Simulation summary

W-on-W(110) thermal ALD (WOF4 → AlH3(N(CH3)3)) (doses: 10 Pa for 2 s then 100 Pa for 10 s, with 5 s purges) was studied in a mean-field microkinetic model on RPBE//rev-vdW-DF2 (worse than guessing on published processes) (remark: this model missed its lab check; saturation is unsure, as dense layers rebuild the surface; no growth of W, with solid Al2O3 favoured; that may be false, as this functional puts deposition too far uphill; the co-reactant alone keeps depositing its own metal; not yet steady), where its net W growth per cycle at 100 °C equals 0.011 atoms/nm².